Simulation summary

At the MVS level, Al₃N₂Sb [I4̄m2] shows a density of states within about 0.2 eV of the Fermi level of 0.267 states/eV per atom. According to r2SCAN+SOC, ZnAu₂ [Cmc2₁] has a density of states within about 0.2 eV of the Fermi level of 0.270 states/eV per atom. According to LDA+SOC, Ir₂CaGe₂ [I4/mmm] has a density of states within about 0.2 eV of the Fermi level of 0.292 states/eV per atom. At the PBEsol+D3(BJ) level, InAg₄La [Cmmm] shows a density of states within about 0.2 eV of the Fermi level of 0.496 states/eV per atom. According to HSE06, C49 ZrSi₂ (-1% biaxial strain in the (001) plane) has a density of states within about 0.2 eV of the Fermi level of 0.198 states/eV per atom, an energy relative to the unstrained cell of 2.763 meV/atom and a mean in-plane stress, positive in tension of -2.716 GPa. At the HSE06 level, In₂B₂NSb₃ [P3m1] shows a density of states within about 0.2 eV of the Fermi level of 0.124 states/eV per atom. At the MS-PBEl level, VWSe2Te2 [P3m1] (on the lattice of TaWSe2Te2) shows a density of states within about 0.2 eV of the Fermi level of 0.124 states/eV per atom, a spin polarisation near the Fermi level of 53.22 % and a largest spin moment on one atom of 1.141 μB. At the BEEF-vdW level, PdPtTe₃S [P3m1] shows a density of states within about 0.2 eV of the Fermi level of 0.532 states/eV per atom. At the r2SCAN-L level, VPt [P4/mmm] (+2% uniaxial strain along [001], other dimensions held) shows a density of states within about 0.2 eV of the Fermi level of 0.740 states/eV per atom, a mean Fermi velocity of 4.367 10⁵ m/s, an energy relative to the unstrained cell of 6.965 meV/atom and a uniaxial stress, positive in tension of 8.002 GPa. According to PBEsol, ReNi8 [I4/mmm] has a density of states within about 0.2 eV of the Fermi level of 1.234 states/eV per atom, a shear modulus (Hill average) of 109.6 GPa, a Young's modulus (Hill average) of 287.2 GPa, an elastic constant C11 of 431.3 GPa, an elastic constant C12 of 117.4 GPa and an elastic constant C13 of 207.1 GPa. According to WC, RhRuYAs₂ [I4̄m2] has a density of states within about 0.2 eV of the Fermi level of 0.454 states/eV per atom. At the HISS level, Ta2Ti2VN5 [P-6m2] shows a density of states within about 0.2 eV of the Fermi level of 0.336 states/eV per atom. According to MVS, Nb₂C [P4₂/mnm] has a density of states within about 0.2 eV of the Fermi level of 0.495 states/eV per atom. At the PBEsol level, AlGa₂AuSc₃Ge₂ [Amm2] shows a density of states within about 0.2 eV of the Fermi level of 0.479 states/eV per atom, a shear modulus (Hill average) of 37.01 GPa, a Young's modulus (Hill average) of 98.64 GPa, a Poisson's ratio (Hill average) of 0.332, a longitudinal speed of sound in a polycrystal of 4.675 km/s and a transverse speed of sound in a polycrystal of 2.342 km/s. At the rVV10 level, ZrHfSe₃Te [P3m1] (+2% biaxial strain in the (0001) plane, other dimensions held) shows a density of states within about 0.2 eV of the Fermi level of 0.167 states/eV per atom, an energy relative to the unstrained cell of 7.292 meV/atom and a mean in-plane stress, positive in tension of 2.139 GPa. At the LDA level, PtMgLaGe₂ [I4̄m2] shows a density of states within about 0.2 eV of the Fermi level of 0.267 states/eV per atom. According to r2SCAN, Ru₂Nb₂TaN₅ [P3m1] has a density of states within about 0.2 eV of the Fermi level of 0.852 states/eV per atom. At the r2SCAN+SOC level, Y6SnGeC2 [Fm-3m] shows a density of states within about 0.2 eV of the Fermi level of 0.414 states/eV per atom. According to rev-vdW-DF2, LiTa₂ [P2₁/m] has a density of states within about 0.2 eV of the Fermi level of 1.067 states/eV per atom. At the LDA level, Al₃Cu₄Ti [I4/mmm] shows a density of states within about 0.2 eV of the Fermi level of 0.559 states/eV per atom. According to r2SCAN, PdRh [P4/mmm] (on the lattice of RhNi) has a density of states within about 0.2 eV of the Fermi level of 1.157 states/eV per atom, a mean Fermi velocity of 4.860 10⁵ m/s, a Drude plasma energy (mean over directions) of 9.631 eV, a Drude plasma energy (in the basal plane) of 9.604 eV, a Drude plasma energy (along c) of 9.685 eV and a resistivity times mean free path, ρλ (mean over directions) of 3.590 10⁻¹⁶ Ω m². According to r2SCAN, Hf₂CAs [R3m] has a density of states within about 0.2 eV of the Fermi level of 0.484 states/eV per atom, a mean Fermi velocity of 4.391 10⁵ m/s, a Drude plasma energy (mean over directions) of 4.113 eV, a Drude plasma energy (in the basal plane) of 4.532 eV, a Drude plasma energy (along c) of 3.112 eV and a resistivity times mean free path, ρλ (mean over directions) of 14.15 10⁻¹⁶ Ω m². At the LAK level, Co₄ZrMg [F4̄3m] shows a density of states within about 0.2 eV of the Fermi level of 0.922 states/eV per atom, a spin polarisation near the Fermi level of -56.96 % and a largest spin moment on one atom of 1.829 μB. At the WC level, Mn₂MgNAs [Cmcm] shows a density of states within about 0.2 eV of the Fermi level of 0.896 states/eV per atom.